BaLaSn (space group I4/mmm); r2SCAN meta-GGA; density ρ 5.41 g/cc; energy above the convex hull of competing phases 30 meV/atom; E_coh 3.80 eV atom⁻¹; DOS(E_F) 0.50 per eV per atom
Y4ZnTe3 (space group Cmmm); r²SCAN+rVV10; density ρ 5.92 g/cc; energy above the convex hull of competing phases 27 meV/atom; E_coh 4.60 eV atom⁻¹; DOS(E_F) 0.33 per eV per atom
Zr2Cu2Zn15 (space group R-3m); r2SCAN meta-GGA; density ρ 7.81 g/cc; energy above the convex hull of competing phases 20 meV/atom; E_coh 2.35 eV atom⁻¹; DOS(E_F) 0.26 per eV per atom
La3Pd4Zn7 (space group Immm); r2SCAN meta-GGA; density ρ 8.06 g/cc; energy above the convex hull of competing phases 12 meV/atom; E_coh 3.37 eV atom⁻¹; DOS(E_F) 0.54 per eV per atom
Li11TiBi5 (space group Cm); r2SCAN meta-GGA; density ρ 5.25 g/cc; energy above the convex hull of competing phases 22 meV/atom; E_coh 2.52 eV atom⁻¹
HgFe2O4 (space group Fd-3m); r²SCAN+U; density ρ 7.31 g/cc; energy above the convex hull of competing phases 64 meV/atom
ThNi2P2 (space group Pnma); r2SCAN meta-GGA; density ρ 8.62 g/cc; energy above the convex hull of competing phases -56 meV/atom; E_coh 5.52 eV atom⁻¹; DOS(E_F) 0.48 per eV per atom
Cu2HgSnTeSe3 (space group Cm); r²SCAN+rVV10; density ρ 6.58 g/cc; energy above the convex hull of competing phases 30 meV/atom; E_coh 3.16 eV atom⁻¹; DOS(E_F) 0.02 per eV per atom
ThHg2 (space group P63/mmc); optB86b-vdW; density ρ 13.76 g/cc; energy above the convex hull of competing phases -22 meV/atom; DOS(E_F) 0.57 per eV per atom
Lu2CoGe2 (space group C2/m); r2SCAN meta-GGA; density ρ 10.03 g/cc; energy above the convex hull of competing phases 12 meV/atom; E_coh 4.96 eV atom⁻¹; DOS(E_F) 0.47 per eV per atom
KLaNb2O7 (space group Amm2); r²SCAN+rVV10; density ρ 4.80 g/cc; energy above the convex hull of competing phases 57 meV/atom; E_coh 6.64 eV atom⁻¹
Fe6Ti4O15 (space group P-1); r²SCAN+U; density ρ 4.85 g/cc; energy above the convex hull of competing phases 13 meV/atom
K2DyCl5 (space group Pnma); r²SCAN+rVV10; density ρ 3.36 g/cc; energy above the convex hull of competing phases -31 meV/atom
In2AlN3 (space group P63mc); r2SCAN meta-GGA; density ρ 5.98 g/cc; energy above the convex hull of competing phases 115 meV/atom; E_coh 4.29 eV atom⁻¹
Y2MnFeO6 (space group P21/c); r²SCAN+U; density ρ 5.64 g/cc; energy above the convex hull of competing phases 8 meV/atom
LaRuSi3 (space group I4mm); GGA-PBEsol; density ρ 6.08 g/cc; energy above the convex hull of competing phases -14 meV/atom; DOS(E_F) 0.38 per eV per atom
Cu2ZnSi (space group Fm-3m); r2SCAN meta-GGA; density ρ 7.32 g/cc; energy above the convex hull of competing phases 194 meV/atom; E_coh 3.37 eV atom⁻¹; DOS(E_F) 0.30 per eV per atom
Ca3Cu2Ge3 (space group Cmcm); r2SCAN meta-GGA; density ρ 4.74 g/cc; energy above the convex hull of competing phases 21 meV/atom; E_coh 3.77 eV atom⁻¹; DOS(E_F) 0.37 per eV per atom
Mn4H7 (space group P63/mmc); r²SCAN+rVV10; density ρ 4.31 g/cc; energy above the convex hull of competing phases -11 meV/atom; E_coh 2.83 eV atom⁻¹
La3InTe6 (space group P21212); r²SCAN+rVV10; density ρ 6.46 g/cc; energy above the convex hull of competing phases 6 meV/atom; E_coh 4.55 eV atom⁻¹
AgCuHgGeSe4 (space group I-4); r²SCAN+rVV10; density ρ 6.47 g/cc; energy above the convex hull of competing phases 12 meV/atom; E_coh 3.12 eV atom⁻¹; DOS(E_F) 0.00 per eV per atom
Y2PdSe (space group R-3m); r²SCAN+rVV10; density ρ 6.26 g/cc; energy above the convex hull of competing phases 93 meV/atom; E_coh 5.35 eV atom⁻¹; DOS(E_F) 0.68 per eV per atom
CrAlB (space group Cmcm); r2SCAN meta-GGA; density ρ 4.91 g/cc; energy above the convex hull of competing phases 1 meV/atom; E_coh 4.75 eV atom⁻¹; DOS(E_F) 0.27 per eV per atom
FeIrO4 (space group Cmmm); r²SCAN+U; density ρ 8.14 g/cc; energy above the convex hull of competing phases -7 meV/atom; DOS(E_F) 0.10 per eV per atom
Pt2Te3 (space group R-3m); optB86b-vdW; density ρ 10.64 g/cc; energy above the convex hull of competing phases -2 meV/atom; DOS(E_F) 0.29 per eV per atom
Mn7Pd9 (space group I4/mmm); r2SCAN meta-GGA; density ρ 9.43 g/cc; energy above the convex hull of competing phases -9 meV/atom; E_coh 4.24 eV atom⁻¹; DOS(E_F) 0.25 per eV per atom
Mg2SeS (space group P-4m2); r²SCAN+rVV10; density ρ 2.74 g/cc; energy above the convex hull of competing phases 48 meV/atom; E_coh 3.89 eV atom⁻¹
Li4NiSi2O7 (space group Cc); r²SCAN+U; density ρ 3.02 g/cc; energy above the convex hull of competing phases 36 meV/atom
Rb2Se3 (space group Cmc21); optB86b-vdW; density ρ 4.15 g/cc; energy above the convex hull of competing phases -42 meV/atom
Mg2Al2Po5 (space group P-3m1); r²SCAN+rVV10; density ρ 6.49 g/cc; energy above the convex hull of competing phases 42 meV/atom; E_coh 3.04 eV atom⁻¹
AcAlO3 (space group Pm-3m); r2SCAN meta-GGA; density ρ 8.71 g/cc; energy above the convex hull of competing phases -111 meV/atom; E_coh 6.72 eV atom⁻¹
MoPt (space group P4/mmm); r2SCAN meta-GGA; density ρ 15.91 g/cc; energy above the convex hull of competing phases 66 meV/atom; E_coh 5.94 eV atom⁻¹; DOS(E_F) 0.56 per eV per atom [experiment: MoPt (phase not stated): density = 15.7 g/cm³ (approximate)]